Calculations on half-Heusler TaCoSn with PBEsol+DMFT yield a largest lasting moment of a d shell in the paramagnet of 0.000 μB and a largest instantaneous moment of a d shell of 1.379 μB.
With PBEsol+DMFT, we obtain for C54 TiSi₂ a largest lasting moment of a d shell in the paramagnet of 0.065 μB and a largest instantaneous moment of a d shell of 1.637 μB.